DD-PBE0 on HSE06 geometries run on 4H-SiC, vacancy-B pair (V_C–B_Si), 4H polytype, charge 0, spin 1/2, on the hexagonal site of C and the quasi-cubic site of Si, about Cs symmetry, nucleus: C with 4 Si at 1.88 to 1.89 Å, 4.83 Å from the atom with the most spin, mean of 2 alike finished: ¹³C isotropic hyperfine parameter a_iso = 25.2 MHz, ¹³C anisotropic hyperfine parameter b (A∥ = a + 2b) = 2.76 MHz, spin density integrated over the atom's Voronoi cell = 0.032 electrons